{"compound": "Cu2SiSe3", "space_group": "Imm2", "method": "PET-MAD-S 1.6 (machine-learned potential)", "isotropic shear modulus μ (Hill approximation) [GPa]": 28.95, "modulus of elasticity (Hill average) [GPa]": 76.30, "VRH Poisson's ratio": 0.318, "polycrystalline longitudinal elastic wave velocity vl [km s⁻¹]": 4.548, "S-wave velocity of the polycrystalline material [km s⁻¹]": 2.351, "Debye temperature from elastic constants [K]": 285.3}
{"compound": "Nb4CoIr3Pb4", "space_group": "P-43m", "method": "HISS", "isotropic shear modulus μ (Hill approximation) [GPa]": 71.70, "modulus of elasticity (Hill average) [GPa]": 190.4, "highest Gamma-point phonon wavenumber of the calculated cell [cm-1]": 252.8, "E_mix (ref. NbIrPb and NbCoPb, both F-43m) [meV/atom]": 10.37, "VRH Poisson's ratio": 0.328, "polycrystalline longitudinal elastic wave velocity vl [km s⁻¹]": 4.651}